TaNbCN (R3m, #160) was studied in DFT (PBEsol), where its crystallographic density Dx equals 11.49 g cm⁻³, its mean nearest-neighbor separation equals 2.179 Å, its unit-cell parameter a equals 3.127 Å, its c-axis length equals 15.36 Å and its d_min(Nb–any atom) equals 2.166 Å. Ta2NbC3 (Immm, #71) was studied in DFT (PBEsol), where its crystallographic density Dx equals 12.38 g cm⁻³, its mean nearest-neighbor separation equals 2.215 Å, its unit-cell parameter a equals 3.142 Å, its b-axis length equals 4.444 Å, its c-axis length equals 9.429 Å and its Nb-site bond length averaged over the 6 nearest neighbours equals 2.233 Å. Within r2SCAN meta-GGA, Cd2SeTe (F-43m, #216) is found to have a crystallographic density Dx of 5.595 g cm⁻³, a mean nearest-neighbor separation of 2.715 Å and a unit-cell parameter a of 12.70 Å. Within DFT (PBEsol), K5NaSe3 (P-62m, #189) is found to have a crystallographic density Dx of 2.364 g cm⁻³, a mean nearest-neighbor separation of 3.055 Å, a unit-cell parameter a of 8.875 Å and an average K-site bond length (first coordination sphere) of 3.411 Å. Within DFT (PBE), ScTi3N4 (Pm-3m) (-2% biaxial strain in the (001) plane) is found to have a crystallographic density Dx of 5.246 g cm⁻³, a mean nearest-neighbor separation of 2.110 Å, a smallest first-neighbour distance of nitrogen of 2.110 Å, a largest N–ligand distance in the first coordination shell of 2.173 Å and an ε⊥ (normal to the (001) plane) of 0.892 %. Li2CoMn3O8 (R-3m, #166) was studied in DFT (PBE), where its crystallographic density Dx equals 4.519 g cm⁻³, its mean nearest-neighbor separation equals 1.930 Å, its unit-cell parameter a equals 5.737 Å, its c-axis length equals 14.14 Å and its Co-site bond length averaged over the 6 nearest neighbours equals 1.936 Å. Within DFT (PBEsol), WVSn2S8 (C2/m) is found to have a crystallographic density Dx of 4.650 g cm⁻³, a mean nearest-neighbor separation of 2.396 Å, a unit-cell parameter a of 12.29 Å, a b-axis length of 7.582 Å, a c-axis length of 6.537 Å and a lattice angle β of the conventional cell of 121.3 deg. rock-salt CdS (Fm-3m) (+4.5% biaxial strain in the (001) plane) was studied in DFT (PBEsol), where its crystallographic density Dx equals 5.736 g cm⁻³, its mean nearest-neighbor separation equals 2.621 Å, its smallest first-neighbour distance of cadmium equals 2.621 Å, its largest Cd–ligand distance in the first coordination shell equals 2.824 Å and its ε⊥ (normal to the (001) plane) equals -3.008 %. When unstrained CdS (phase not stated) is measured, the density is 4.82 g/cm³ (single crystal, hexagonal, class 6mm).